Calculated properties

CoCu49Ge6 (Pmm2) by r²SCAN (remark: the magnetic order is undecided) → maximum on-site magnetic moment 1.03 Bohr magnetons, μ0M 0.02 T, unsigned degree of spin polarisation at EF 6 %
Sr2LaV2O7 (I4/mmm) by r²SCAN → maximum on-site magnetic moment 1.10 Bohr magnetons, μ0M 0.00 T, unsigned degree of spin polarisation at EF 0.00 %, magnetic energy difference ΔE = E_other − EFM (lowest-energy other order) -19 meV per magnetic atom
Pt₂FeAl (No. 139) by r²SCAN → maximum on-site magnetic moment 3.29 Bohr magnetons, μ0M 0.00 T, unsigned degree of spin polarisation at EF 0.00 %, magnetic energy difference ΔE = E_other − EFM (lowest-energy other order) -60 meV per magnetic atom
SrCrO₃ (No. 123) by r²SCAN → maximum on-site magnetic moment 1.55 Bohr magnetons, μ0M 0.00 T, magnetic energy difference ΔE = E_other − EFM (lowest-energy other order) -82 meV per magnetic atom [measured: SrCrO3 (tetragonal perovskite, P4/mmm): ordered moment 0.8 μB (for Cr, minority tetragonal phase)]